Calculated properties

Task: estimate the DFT-PBEsol result for a Nb dopant on a vanadium site in V3W5 in Im-3m (1 in 12).
Answer: electronic density of states near the Fermi level (within about 0.4 eV) 0.613 states/eV per atom

Task: estimate the DFT-r2SCAN result for the (010) facet of V5Mn6Ge in Cmmm (18.1 Å film) (remark: doubtful).
Answer: vacuum work function 4.65 eV

Q: What does DFT-HSE06 give for the (001) facet of Te in Pm-3m (16.2 Å film) (remark: doubtful)?
A: The vacuum work function is 4.80 eV.
In the lab, Te (A8, P3121) shows a work function of 4.73 eV (thermionic).

Task: estimate the HISS result for BaOsBiO6 in P312.
Answer: maximum spin magnetic moment on a single atom 0.833 Bohr magnetons

Task: estimate the DFT-HSE06 result for the (100) surface of Ba2Cu3Se2O2 in I4/mmm (6.0 Å film).
Answer: calculated bandgap 0.00 eV

Task: estimate the DFT-r2SCAN result for the (010) facet of Si2GeN4 in P21/m (7.4 Å film).
Answer: ionization potential (IP) 6.02 eV

Task: estimate the MACE-MPA-0 (machine-learned potential) result for LaYSi2O7 in C2.
Answer: bulk elastic modulus 121 GPa

Task: estimate the rVV10 result for a 2D form of TaSiTe in P4/nmm (2 layers).
Answer: cleavage energy 0.53 J/m^2

Q: What does DFT-r2SCAN give for a film with its surfaces parallel to the (110) planes of Ti3W2Zn (about 9 Å thick, with V for the outermost Ti) (remark: doubtful)?
A: The total magnetic moment per atom is 0.21 μ_B/atom.

Task: estimate the sX-LDA result for a (11-20) film of ZnAlPS (about 13 Å thick (on the ordered crystal's own axes), with Sb for the outermost P).
Answer: electron affinity 4.13 eV

Task: estimate the DFT-PBEsol result for MgPtCuIn in F-43m.
Answer: atomic volume 16.0 Å³/atom

Task: estimate the DFT-PBEsol result for Cl substituting for S (3-fold site) in Ba2LaCu5S6 in C2/m (1 in 12) (remark: doubtful: it relaxed to a cell whose proportions differ from the given one's by over 8%).
Answer: energy of substitution 0.54 eV

Task: estimate the optPBE-vdW result for a Te dopant on a vanadium site in alpha-V2O5 in Pmmn (1 in 8).
Answer: calculated widest gap in the density of states around E_F 1.140 eV and calculated highest occupied to lowest unoccupied eigenvalue gap 0.000 eV
Experiment gives undoped V2O5 (Pmmn) a band gap of 2.17 eV.

Q: What does DFT-PBEsol give for the (11-20) facet of ordered In0.6Ga0.4P0.2Sb0.8 in R3m (6.6 Å film)?
A: The electron affinity is 4.58 eV.

Task: estimate the GFN1-xTB (tight binding) result for ordered Sn0.875Si0.125 in P-4m2.
Answer: atomic volume 32.5 Å³/atom

Q: What does DFT-PBEsol give for the (0001) facet of ScVO3 in R-3 (9.3 Å film)?
A: The surface formation energy is 1.15 J/m^2.

Task: estimate the DFT-HSE06 result for rock-salt HfN.
Answer: electronic density of states near the Fermi level (within about 0.4 eV) 0.250 states/eV per atom

Task: estimate the DFT-HSE06 result for Rh2Cu2Zn3 in R-3m.
Answer: bulk elastic modulus 145 GPa

Q: What does DFT (LDA) give for Ca3Nb3Ir6Al2Zn in F222?
A: The calculated bandgap is 0.00 eV.

Task: estimate the DFT-r2SCAN result for Ag5Cu4 in C2/m.
Answer: electronic density of states near the Fermi level (within about 0.4 eV) 0.286 states/eV per atom

Task: estimate the PET-OMat-S (machine-learned potential) result for Sc2IrCoGa4 in Amm2 (remark: without LO-TO splitting).
Answer: highest optical phonon frequency at Γ 237 cm⁻¹

Task: estimate the r2SCAN+rVV10 result for Mg2AsP7 in P1.
Answer: CBM effective mass 0.41 mₑ

Q: What does DFT-r2SCAN give for an Au dopant on an Ag site in Y2AgSn in P4/mmm (1 in 8)?
A: The unit-cell edge length a is 5.106 Å, the unit cell dimension c is 3.882 Å, the doped-site bond distance d_avg, averaged over the 14 nearest neighbours is 3.425 Å and the per-atom volume change ΔV/V_0 is 0.029 %.

Q: What does DFT-HSE06 give for a Cu dopant on an Ag site in AgHg2TlS4 in I-42m (1 in 4)?
A: The calculated widest gap in the density of states around E_F is 0.379 eV and the calculated highest occupied to lowest unoccupied eigenvalue gap is 0.379 eV.

Q: What does HISS+SOC give for the (100) facet of Ag2Sn in I4/mmm (5.5 Å film) (remark: doubtful: it includes the strain energy of another functional's geometry)?
A: The surface formation energy is 0.63 J/m^2.

Q: What does DFT-r2SCAN give for Co2PdCu3Sn2 in Fmmm (remark: doubtful)?
A: The atomic volume is 14.1 Å³/atom.

Task: estimate the PBEsol+DMFT result for AlB2-type VB2 in P6/mmm.
Answer: largest persistent d-electron local moment in the paramagnet 0.145 Bohr magnetons and highest instantaneous on-site magnetic moment of the d electrons 1.762 Bohr magnetons

Task: estimate the DFT-PBEsol result for Mo substituting for Fe in Hf5FeSb2 in C2/c (1 in 4).
Answer: electronic density of states near the Fermi level (within about 0.4 eV) 0.940 states/eV per atom

Q: What does EAM (force field) give for Pt5Cu in Cmmm?
A: The atomic volume is 14.3 Å³/atom.

Q: What does DFT (LDA) give for a film with its surfaces parallel to the (100) planes of Rh2Ge (about 11 Å thick, with Au for the outermost Rh)?
A: The electronic density of states near the Fermi level (within about 0.2 eV) is 0.738 states/eV per atom.

Q: What does DFT-r2SCAN give for the (11-20) surface of Ti4N3 in R-3m (7.4 Å film)?
A: The vacuum work function is 2.97 eV.

Task: estimate the r2SCAN+D3(BJ) result for a neutral Cu-on-Y antisite (12-fold site) in Y5AgCu2 in I4/mcm (32-atom cell).
Answer: electronic density of states near the Fermi level (within about 0.4 eV) 1.051 states/eV per atom